Calculated properties

Formula & Symmetry & System & Method & Result & measured \\
\hline
ZnZr8N4 & I4/m & (210) surface & r2SCAN & E_surf 1.88 J m-2 & - \\
La16Pd15GeSb32 & I-42m & (101) face & r²SCAN+rVV10 & E_surf 0.97 J m-2 & - \\
hcp Co & P63/mmc & (0001) surface & r2SCAN & r2SCAN E_ads(CO2, molecular) -0.07 eV & - \\
Y4Ti3GeO14 & R-3m & - & r2SCAN & computed VBM–CBM gap 3.24 eV & - \\
Pt15AgB16 & Cm & - & LDA & G 72 GPa; Young's modulus 196 GPa & - \\
ordered In0.875Al0.125As & F-43m & - & the study of doping limits (r²SCAN, against HSE06's band edges) & n-type dopability limit below the conduction-band minimum (CBM) -1.07 eV; EF − EV at the p-type doping limit -0.41 eV & - \\
Li4Pr3Ge4 & Immm & (110) face & r2SCAN & electron work function 2.63 eV & - \\
TmRuSi & Pnma & - & r2SCAN & V/N 17.2 Å3/atom & - \\
Mn4FeAl5 & P4/mmm & - & r2SCAN & surface energy γ of the lowest-energy face in its most stable termination 1.70 J m-2; work function ϕ of the energetically favoured termination of the easiest-to-form crystal face 4.32 eV & - \\
BaSm2Se4 & Pnma & - & r²SCAN+rVV10 & formation energy -2.31 eV per atom & - \\
cubic aluminum phosphide & - & - & HSE06 & computed smallest direct band-gap energy Eg,dir 4.21 eV & smallest direct gap = 3.62 eV (zincblende, 300 K, excitonic gap, photoluminescence) \\
Ti6PtZn & Pm-3 & - & r2SCAN & compression modulus 138 GPa & - \\
BiCu8Ga7O16 & P1 & - & r2SCAN & V/N 12.3 Å3/atom & - \\
Hf3Ir4Al8 & Fm-3m & - & HSE06 & computed VBM–CBM gap 0.00 eV & - \\
NbMo & Pm-3m & (110) face, slab: large & r2SCAN & Ead of C using r²SCAN 0.76 eV; Ead of O using r²SCAN -2.19 eV; carbon adsorption energy minus oxygen adsorption energy with the r2SCAN meta-GGA functional 2.95 eV & - \\
strontium aluminate & R-3m & - & r²SCAN+U ΔSCF, scaled to measurement & est. first 4f-to-5d transition energy of Ce(III) in absorption 2.19 eV & - \\
Cs3PrO3 & C2/m & (11-1) face & r2SCAN & E_surf 0.23 J m-2 & - \\
Y2GeO2 & I4/mmm & - & r²SCAN+rVV10 & compression modulus 74 GPa & - \\
CsTlO2 & R-3m & (10-14) face, against: GaAs & r²SCAN+rVV10 & depth of the valence band maximum below the vacuum level in semilocal DFT 3.98 eV; semi-local DFT electron affinity (EA) 2.56 eV & - \\
α-Ti & P63/mmc & - & r2SCAN & compression modulus 118 GPa & bulk modulus = 108.4 GPa (α) \\
Li3CuFe2O6 & C2/m & - & r2SCAN & G 77 GPa; Young's modulus 193 GPa & - \\
MgCd3S4 & P-43m & - & HSE06 & computed VBM–CBM gap 2.66 eV & - \\
Y4AgS2 & R-3m & - & r2SCAN & net magnetic moment μ 0.00 μB per atom & - \\
Cd3ZnTe4 & I-42m & - & the study of doping limits (r²SCAN, against HSE06's band edges) & n-type dopability limit below the conduction-band minimum (CBM) -0.25 eV; EF − EV at the p-type doping limit -0.32 eV & - \\
Zr12Sn3RuO32 & R3m & - & r2SCAN & compression modulus 226 GPa & - \\
GeSi2O6 & C2 & - & PBE0 & computed smallest direct band-gap energy Eg,dir 7.76 eV; calculated density 3.12 g/cc; E_compound − E_competing phases 18 meV/atom & - \\
TaMo & Cmmm & - & r²SCAN+rVV10 & V/N 16.6 Å3/atom & - \\
Nb6RhAu & Pm-3 & - & r2SCAN & calculated density 10.23 g/cc; E_compound − E_competing phases 2 meV/atom; E_coh per atom 6.15 eV per atom; D(EF) 0.87 per eV per atom & - \\
MnFeB2 & Amm2 & (111) face & r2SCAN & E_surf 2.30 J m-2 & - \\
Sc5O6 & C2/m & (131) face & r2SCAN & r2SCAN E_ads(CH4, molecular) -0.15 eV & - \\
Cs8Hg7TiH8F48 & Cm & - & r2SCAN & net magnetic moment μ 0.00 μB per atom & - \\
Cu5Au & Cmmm & - & r2SCAN & G 50 GPa; Young's modulus 136 GPa & - \\